DD-RSH-CAM run on CaZrV2O8 (I-4m2), V on Zr's site finished: ε(+/0) − E_v = 1.03 eV, ε(0/-) − E_v = 2.11 eV
r2SCAN with HSE06 band edges run on Mg2SiO4 (Cmc21), P on Si's site finished: ε(+/-) − E_v = 4.64 eV, E_c − ε(+/-) = 2.10 eV
r2SCAN run on rhombohedral AlLaO3 (R-3c), complex formed by an Al monovacancy and Ca on the La site (remark: the host may rearrange around Ca_La–v_Al(+1); a lower state of Ca_La–v_Al(+1) may be missing; the host may rearrange around Ca_La–v_Al(0); a level of Ca_La–v_Al may be missing) finished: ε(+/0) − E_v = 0.11 eV
r2SCAN+rVV10 with HSE06 band edges run on VTl3Se4 (I-43m), Br on the Se site (remark: further charges may be stable) finished: ε(0/-) − E_v = 1.57 eV, E_c − ε(0/-) = 0.73 eV
DD-RSH-CAM run on diamond-cubic Ge (Fd-3m), substitutional Ba atom finished: ε(0/-) − E_v = 0.25 eV, E_c − ε(0/-) = 0.43 eV
r2SCAN run on sapphire (Al2O3), complex formed by La on the Al site and Cl on the O site (remark: Cl_O–La_Al(-1) is lower with its parts further apart; the host may rearrange around Cl_O–La_Al(-1)) finished: ε(+/-) − E_v = 7.13 eV
HSE06 run on WZ InAs, In antisite on the As site finished: ε(+/0) − E_v = 0.30 eV, E_c − ε(+/0) = 0.17 eV
r2SCAN with HSE06 band edges run on AlVO4 (P-1), Cr on V's site, site 2i at 0.48 0.2 0.38 finished: ε(+/0) − E_v = 2.53 eV, E_c − ε(+/0) = 2.19 eV, ε(0/-) − E_v = 3.55 eV, E_c − ε(0/-) = 1.17 eV
HSE06 run on ScBiTe3 (R3m), H interstitial defect finished: ε(+/-) − E_v = 0.80 eV, E_c − ε(+/-) = 0.48 eV
r2SCAN with HSE06 band edges run on Ca5SrO6 (C2/m), Fe on the Ca site, Wyck. 4h, x/a = 0, y/b = 0.17, z/c = 0.5 finished: ε(3+/2+) − E_v = 0.25 eV
r2SCAN with HSE06 band edges run on VTa9O25 (I-4), interstitial vanadium (remark: further charges may be stable) finished: ε(5+/4+) − E_v = 0.79 eV
PBE0 run on α-quartz GeO2 (P3121), P on Ge's site next to Y on Ge's site (remark: the host may rearrange around P_Ge–Y_Ge(-2); at or just beyond a band edge in HSE06) finished: ε(0/2-) − E_v = 5.97 eV, E_c − ε(0/2-) = 0.33 eV
DD-RSH-CAM run on TiSr6O8 (Fm-3m), H interstitial defect (remark: further charges may be stable) finished: ε(+/-) − E_v = 4.83 eV, E_c − ε(+/-) = 1.41 eV
HSE06 run on chalcopyrite CdSiAs2, Cd antisite on the As site finished: ε(+/0) − E_v = 0.97 eV, E_c − ε(+/0) = 0.46 eV, ε(0/-) − E_v = 1.10 eV, E_c − ε(0/-) = 0.33 eV
HSE06 run on baddeleyite-type HfO2, complex formed by C on the O site and Ba on the Hf site (remark: the host may rearrange around Ba_Hf–C_O(+4); Ba_Hf–C_O(+4) may not be converged) finished: ε(4+/2+) − E_v = 2.37 eV, E_c − ε(4+/2+) = 3.35 eV
r2SCAN with HSE06 band edges run on HgCdO2 (C2/m), interstitial Hg (remark: further charges may be stable; The perfect crystal gains by a distortion that a defect or a carrier set off in another calculation, so it is probably unstable at 0 K, and these numbers are for the undistorted form) finished: ε(2+/0) − E_v = 1.33 eV, E_c − ε(2+/0) = 0.60 eV
r2SCAN with HSE06 band edges run on luzonite Ga3AlAs4 (P-43m), Al vacancy finished: ε(3+/+) − E_v = 0.26 eV, E_c − ε(3+/+) = 1.40 eV
DD-RSH-CAM run on Si2ON2 (Cmc21), O vacancy finished: ε(2+/0) − E_v = 2.51 eV, E_c − ε(2+/0) = 5.62 eV, ε(0/-) − E_v = 6.87 eV, E_c − ε(0/-) = 1.26 eV
HSE06 run on 2H-WTe2 (P63/mmc), W vacancy finished: ε(2+/+) − E_v = 0.01 eV, E_c − ε(2+/+) = 1.23 eV, ε(+/0) − E_v = 0.31 eV, E_c − ε(+/0) = 0.93 eV, ε(0/-) − E_v = 0.72 eV, E_c − ε(0/-) = 0.52 eV
HSE06 run on tantalum-oxygen glass (28.6 at.% Ta and 71.4 at.% O), Co interstitial defect, mean across sites (remark: this method failed its lab check; a learned potential made the glass; the carrier often lies away from the defect) finished: ε(4+/3+) − E_v = 1.16 eV, E_c − ε(4+/3+) = 3.73 eV, ε(4+/2+) − E_v = 1.21 eV, E_c − ε(4+/2+) = 3.67 eV
HSE06 run on HfCu2Te2S (C2/m), H interstitial defect finished: ε(+/0) − E_v = 0.21 eV, E_c − ε(+/0) = 0.19 eV, ε(0/-) − E_v = 0.36 eV, E_c − ε(0/-) = 0.04 eV
DD-RSH-CAM run on beta-Si3N4 (P6_3/m), Gd on the Si site (remark: 4f levels left out) finished: ε(0/-) − E_v = 1.37 eV, E_c − ε(0/-) = 5.55 eV
HSE06 run on CaGa2P2 (P63/mmc), S on P's site finished: ε(+/0) − E_v = 0.61 eV, E_c − ε(+/0) = 0.15 eV, ε(0/-) − E_v = 0.73 eV, E_c − ε(0/-) = 0.03 eV
DD-RSH-CAM run on Pd3Rb2Se4 (Fddd), Pd antisite on the Rb site finished: ε(+/0) − E_v = 0.05 eV, E_c − ε(+/0) = 2.01 eV, ε(0/-) − E_v = 1.07 eV, E_c − ε(0/-) = 0.99 eV